{"compound": "Fe3Ni2O24P6Ti", "space_group": "R3, rhombohedral", "method": "r2SCAN+U", "inverse volume compressibility [GPa]": 131}
{"compound": "C14H10ClN3O3S", "space_group": "P-1", "method": "HSE06", "calculated bandgap energy [eV]": 2.93}